Computed values

Q: What does mTASK give for CsKSeTe (P3m1, No. 156) (+2.4% [11-20] uniaxial strain)?
A: The direction-averaged hole mass mh (harmonic mean) is 2.755 m_0.

Task: estimate the LDA result for AlGaS4Zn (I-4, No. 82) (P = 2 GPa).
Answer: direction-averaged hole mass mh (harmonic mean) 0.452 m_0

Q: What does r2SCAN give for AlPSe2Te2 (P1, No. 1) (remark: doubtful)?
A: The direction-averaged hole mass mh (harmonic mean) is 0.736 m_0.

Task: estimate the r2SCAN-L result for Cl6MgSi (R-3, No. 148).
Answer: direction-averaged hole mass mh (harmonic mean) 1.115 m_0

Q: What does MS-PBEl give for Nb2MoO8 (Cmm2)?
A: The direction-averaged hole mass mh (harmonic mean) is 2.300 m_0.

Q: What does PBEsol give for O4Sr3Zn (Amm2, No. 38) (remark: doubtful)?
A: The direction-averaged hole mass mh (harmonic mean) is 3.379 m_0.

Task: estimate the vdW-DF-cx result for Ta3NbO10 (Cm) (-0.8% biaxial strain in the (001) plane) (remark: doubtful).
Answer: direction-averaged hole mass mh (harmonic mean) 2.126 m_0

Q: What does TM give for Bi3NbO7 (C2221, No. 20) (remark: doubtful)?
A: The direction-averaged hole mass mh (harmonic mean) is 1.203 m_0.

Task: estimate the r2SCAN+SOC result for TaO2 (I41/a) (+4.5% shear strain between [110] and [001]).
Answer: direction-averaged hole mass mh (harmonic mean) 2.548 m_0, E(ε) − E(0) 7.609 meV atom⁻¹ and σ_shear 4.619 GPa

Task: estimate the r2SCAN+D3(BJ) result for H4O2SSeSi2 (Pc, No. 7).
Answer: direction-averaged hole mass mh (harmonic mean) 2.644 m_0

Q: What does r2SCAN give for F6MoNi (R-3, No. 148)?
A: The direction-averaged hole mass mh (harmonic mean) is 4.928 m_0 and the largest local magnetic moment (spin contribution) is 1.732 μB.

Q: What does mBEEF give for CaFO (C2/m, No. 12) (biaxially strained by +1.2% in the (001) plane) (remark: doubtful)?
A: The direction-averaged hole mass mh (harmonic mean) is 7.584 m_0.

Task: estimate the PBEsol result for CdN4SrTi2 (P4mm, No. 99) (remark: doubtful: the gap is so narrow that the bands may be inverted).
Answer: direction-averaged hole mass mh (harmonic mean) 0.400 m_0

Q: What does rVV10 give for C6H14O5 (C2, No. 5) (P = 3 GPa) (remark: doubtful)?
A: The direction-averaged hole mass mh (harmonic mean) is 2.196 m_0.

Q: What does PBEsol give for GeSe4Sn (P-42c, No. 112)?
A: The direction-averaged hole mass mh (harmonic mean) is 0.208 m_0, the Hill-averaged shear modulus GH is 9.01 GPa, the Young's modulus (Voigt–Reuss–Hill average) is 23.75 GPa, the elastic modulus C11 is 35.01 GPa and the elastic modulus C12 is 6.78 GPa.

Q: What does PBEsol give for Be2STe (Pmc21)?
A: The direction-averaged hole mass mh (harmonic mean) is 0.417 m_0.

Q: What does HSE06 give for CdN2Si (I-42d, No. 122) ((001)-plane biaxial strain: +2.4%, cell clamped out of plane) (remark: doubtful)?
A: The direction-averaged hole mass mh (harmonic mean) is 1.015 m_0.

Q: What does r2SCAN give for CaO3Pt (Cmcm, No. 63) (+2.25% shear deformation between [100] and [010]) (remark: doubtful)?
A: The direction-averaged hole mass mh (harmonic mean) is 2.004 m_0.

Task: estimate the rVV10 result for C8H8Br4 (P21/c, No. 14) (P = 1.5 GPa).
Answer: direction-averaged hole mass mh (harmonic mean) 1.321 m_0

Q: What does r2SCAN+D3(BJ) give for C10F22 (P-1) (remark: doubtful)?
A: The direction-averaged hole mass mh (harmonic mean) is 5.113 m_0.

Task: estimate the WC result for Pb2ZnS2Se (Cmc21) (-0.5% biaxial strain in the (001) plane).
Answer: direction-averaged hole mass mh (harmonic mean) 0.742 m_0

Q: What does mBJ give for LaNaO6Ti2 (P4/mmm, No. 123) (remark: doubtful)?
A: The direction-averaged hole mass mh (harmonic mean) is 1.659 m_0.

Task: estimate the SCAN result for GeO6Si2 (C222, No. 21) (remark: doubtful).
Answer: direction-averaged hole mass mh (harmonic mean) 2.995 m_0

Task: estimate the r2SCAN result for MgHg4S4Se (Imm2) (remark: doubtful: the gap is so narrow that the bands may be inverted).
Answer: direction-averaged hole mass mh (harmonic mean) 0.114 m_0

Q: What does r2SCAN give for AlLuO3 (R3m, No. 160)?
A: The direction-averaged hole mass mh (harmonic mean) is 0.865 m_0 and the median ħω of optical transitions is 9.597 eV.

Task: estimate the r2SCAN+D3(BJ) result for HfS2Se4Zr2 (P3m1, No. 156).
Answer: direction-averaged hole mass mh (harmonic mean) 0.290 m_0, Hill-averaged shear modulus GH 24.93 GPa, Young's modulus (Voigt–Reuss–Hill average) 60.78 GPa, elastic modulus C11 129.8 GPa and elastic modulus C12 26.18 GPa

Task: estimate the r2SCAN result for Be2NaP3Zn2 (R-3m, No. 166) (ordered R-3m structure with 100% unlike-atom pairs).
Answer: direction-averaged hole mass mh (harmonic mean) 0.331 m_0, median ħω of optical transitions 4.692 eV and energy relative to the R-3m ordering with 67% unlike pairs -21.08 meV atom⁻¹

Task: estimate the HSE06 result for As2Sr3 (R-3c, No. 167) (remark: doubtful).
Answer: direction-averaged hole mass mh (harmonic mean) 0.476 m_0

Q: What does PBEsol give for Mg2S5Zn3 (Imm2, No. 44) (+1% [010] uniaxial strain)?
A: The direction-averaged hole mass mh (harmonic mean) is 0.479 m_0, the E(ε) − E(0) is 0.417 meV atom⁻¹ and the tension-positive uniaxial stress is 0.687 GPa.

Q: What does LDA give for ClGeH3 (Cmc21, No. 36) (remark: doubtful)?
A: The direction-averaged hole mass mh (harmonic mean) is 1.536 m_0.

Task: estimate the PBEsol result for Ag2AlGaSe6Zn2 (P1, No. 1) (uniaxially strained by -4.5% along [010], zero transverse strain).
Answer: direction-averaged hole mass mh (harmonic mean) 0.762 m_0, E(ε) − E(0) 15.52 meV atom⁻¹ and tension-positive uniaxial stress -4.741 GPa

Q: What does PBEsol give for BeP2 (P21/c, No. 14) (P = 2.5 GPa)?
A: The direction-averaged hole mass mh (harmonic mean) is 0.401 m_0.